Simulation summary

ZnTiNb2O8 (No. 3), neutral titanium self-interstitial, 24-site supercell, all Δμ = 0 relative to the elemental phases
functional: r2SCAN+rVV10
formation energy: -0.61 eV

Y3PBi2 (P-3m1), neutral Y vacancy (next to 3 Bi and 3 P), 24-atom cell, from the pure elements
functional: DFT-PBEsol
formation energy: 4.57 eV

vacancy-ordered double perovskite Rb2HfCl6 (No. 225), neutral interstitial hydrogen atom, 36-site supercell, all Δμ = 0 relative to the elemental phases
functional: WC
remark: doubtful: it includes the strain energy of another functional's geometry
formation energy: 2.52 eV

Y2CI2 (No. 164), neutral carbon monovacancy, 45-site supercell, all Δμ = 0 relative to the elemental phases
functional: PET-OMat-S+D3(BJ) (machine-learned potential)
formation energy: 1.23 eV

ZrFe5Ga7 (No. 5), neutral gallium monovacancy (next to 4 Fe and 6 Ga), 26-site supercell, all Δμ = 0 relative to the elemental phases
functional: DFT-PBEsol
remark: doubtful: it relaxed to a cell whose proportions differ from the given one's by over 8%
formation energy: 1.38 eV

Fe2Pt3 (No. 43), neutral platinum monovacancy (site 2 of 2), Pt-rich environment, 30 atoms per supercell
functional: DFT-PBEsol
formation energy: 1.80 eV

Cd5Zn2STe6 (No. 1), neutral cadmium monovacancy (site 4 of 5), 28-site supercell, all Δμ = 0 relative to the elemental phases
functional: SG4
remark: doubtful: it includes the strain energy of another functional's geometry
formation energy: 2.53 eV

ZnIn2S4, neutral S vacancy (next to 3 Zn) in a sheet, 28-atom cell, from the pure elements
functional: MACE-MPA-0 (machine-learned potential)
formation energy: 0.91 eV

Pt3Pd3GeSi2 (P3), neutral O interstitial, 27-atom cell, from the pure elements
functional: MACE-MPA-0 (machine-learned potential)
formation energy: -0.12 eV

MnAu12Cu3 (P4/mmm), neutral Au-on-Cu antisite (site 2 of 2), 32-atom cell, from the pure elements
functional: PET-OMat-S (machine-learned potential)
formation energy: 0.18 eV

Ni5Si2 (Cccm), neutral Si vacancy, 28-atom cell, Si-rich
functional: r2SCAN+rVV10
formation energy: 3.22 eV

Se (P212121), neutral Se interstitial, 32-atom cell, from the pure elements
functional: PET-MAD-S 1.6+D3(BJ) (machine-learned potential)
formation energy: 0.12 eV

Y4Se5Te (C2/m), neutral Te-on-Se antisite (site 2 of 3), 30-atom cell, from the pure elements
functional: DFT-PBEsol
formation energy: 0.76 eV

Li2PdTeO6 (R3), neutral Te-on-Pd antisite, 40-atom cell, from the pure elements
functional: DFT-r2SCAN
formation energy: -0.01 eV

Li4CuCl5 (No. 160), neutral chlorine monovacancy (site 4 of 5), 40-site supercell, all Δμ = 0 relative to the elemental phases
functional: DFT-r2SCAN
formation energy: 5.05 eV

Sc3In2Al (No. 123), neutral aluminum monovacancy, 24-site supercell, all Δμ = 0 relative to the elemental phases
functional: TM
remark: doubtful: it includes the strain energy of another functional's geometry
formation energy: 2.31 eV

Ru2Co3Ni (No. 6), neutral ruthenium monovacancy (site 2 of 4), 36-site supercell, all Δμ = 0 relative to the elemental phases
functional: GAM
remark: doubtful: it includes the strain energy of another functional's geometry
formation energy: 2.42 eV

Pd8In2Bi (No. 123), neutral bismuth self-interstitial, 33-site supercell, all Δμ = 0 relative to the elemental phases
functional: MACE-MPA-0 (machine-learned potential)
formation energy: 0.64 eV

In6AlAs6Sb (No. 160), neutral arsenic-on-indium antisite (site 3 of 6), 42-site supercell, all Δμ = 0 relative to the elemental phases
functional: DFT-PBEsol
remark: doubtful: it relaxed to a cell whose proportions differ from the given one's by over 8%
formation energy: 1.02 eV

In3Ga3As4Sb2 (No. 6), neutral indium-on-gallium antisite (site 2 of 3), 24-site supercell, all Δμ = 0 relative to the elemental phases
functional: rev-vdW-DF2
remark: doubtful: it includes the strain energy of another functional's geometry
formation energy: 0.34 eV

AgGeAsO5 (No. 15), neutral silver monovacancy, 32-site supercell, all Δμ = 0 relative to the elemental phases
functional: MACE-MPA-0 (machine-learned potential)
formation energy: 0.37 eV

MnRhPt6 (No. 139), neutral rhodium-on-platinum antisite (site 2 of 2), 32-site supercell, all Δμ = 0 relative to the elemental phases
functional: PET-OMat-S (machine-learned potential)
formation energy: 0.11 eV

Zr8N2O (No. 12), neutral nitrogen monovacancy, 33-site supercell, all Δμ = 0 relative to the elemental phases
functional: DFT-r2SCAN
formation energy: 4.50 eV

Li2MnF5 (No. 15), neutral lithium self-interstitial, 32-site supercell, all Δμ = 0 relative to the elemental phases
functional: AM05
remark: doubtful: it includes the strain energy of another functional's geometry
formation energy: -2.45 eV

RuNiGe4 (No. 69), neutral germanium monovacancy, 24-site supercell, all Δμ = 0 relative to the elemental phases
functional: DFT-HSE06
remark: doubtful: it includes the strain energy of another functional's geometry
formation energy: 1.35 eV

Sn5Ge8C (No. 8), neutral germanium monovacancy (site 7 of 8), 42-site supercell, all Δμ = 0 relative to the elemental phases
functional: DFT-r2SCAN
formation energy: 1.83 eV

PdAgCu4Sn2 (Pm), neutral Cu vacancy (site 3 of 4), 32-atom cell, from the pure elements
functional: DFT-PBEsol
formation energy: 0.35 eV

D019 Mg3Y (P63/mmc), neutral Mg interstitial, 24-atom cell, Mg-rich
functional: DFT-HSE06
remark: doubtful: it includes the strain energy of another functional's geometry
formation energy: 1.48 eV

TiFe4Au (No. 216), neutral titanium-on-gold antisite, 24-site supercell, all Δμ = 0 relative to the elemental phases
functional: DFT-PBEsol
remark: doubtful
formation energy: -1.20 eV

Rh2ZnIn2 (No. 127), neutral zinc-on-indium antisite, 30-site supercell, all Δμ = 0 relative to the elemental phases
functional: DFT-PBEsol
formation energy: 0.26 eV

Nb6RhAu (No. 200), neutral rhodium-on-gold antisite, 32-site supercell, all Δμ = 0 relative to the elemental phases
functional: DFT-PBEsol
formation energy: -0.50 eV

Pb2SnSeTe2 (No. 1), neutral tellurium monovacancy (site 2 of 4), 24-site supercell, all Δμ = 0 relative to the elemental phases
functional: optB88-vdW
remark: doubtful: it includes the strain energy of another functional's geometry
formation energy: 1.76 eV